Zn2InAl3O8 in Cm, -3% biaxial strain in the (010) plane
functional: PBE
cell parameter a: 16.73 Å
lattice parameter b: 3.281 Å
cell length c: 5.377 Å
ρ: 5.148 g/cc
average distance from each atom to its closest neighbor: 1.898 Å
shortest Al–X distance (X in the first shell): 1.819 Å

zinc gallium aluminum selenide (ZnGaAlSe4) in #82
functional: r2SCAN
volume per atom: 24.2 Å^3/atom

Ni-Ag-In compound NiAg2In in #156
functional: RPBE
Debye temperature (elastic): 205.2 K

Li1 O6 Sb1 Zn3 in #167
functional: PBE
harmonic average of the effective mass of holes over crystal directions: 1.967 m0